Calculated properties

## NiBe in Pm-3m, (110) surface, no spin
DFT-r2SCAN results
vacuum work function: 5.22 eV

## tetragonal YHfSb(001) surface in P4/nmm
DFT-r2SCAN results
vacuum work function: 2.36 eV

## tetragonal Zr$_3$Ti$_4$Al$_{13}$(113) surface in P4/mmm
DFT-r2SCAN results
vacuum work function: 4.23 eV

## NdNiSi2 in Cmcm, (110) surface, no spin
DFT-r2SCAN results
vacuum work function: 2.97 eV